According to r2SCAN, the Al(Hf)-V(O) complex in monoclinic hafnium dioxide (on O bonded to 3 Hf at 2.08 Å on average, magnetization 0 μB per cell at charge +1 and 1 μB per cell at charge 0) (remark: such barriers missed their lab check, and real ones can be far lower) has a classical electron capture barrier at charge +1 from the configuration coordinate diagram of 0.00 eV and a Marcus barrier for conduction-band electron capture by the +1 charge state of 0.00 eV.
According to HISS, a C(i) center in m-zirconium oxide (net spin moment: 0 μB for charge +2, 1 μB for charge +1) (remark: one charge is never the lowest (negative U); such barriers missed their lab check, and real ones can be far lower) has a classical electron capture barrier at charge +2 from the configuration coordinate diagram of 0.08 eV and a Marcus barrier for conduction-band electron capture by the +2 charge state of 0.01 eV.